We ran scalar-relativistic Hartree-Fock on a free pair of neutral gallium and technetium atoms (lowest state found, impact parameter b = 0, vs. Ecm) (remark: not checked against measurements) and found that its r_min(E = 1000 eV) is 0.614 Å and its r_min(E = 3000 eV) is 0.4404 Å.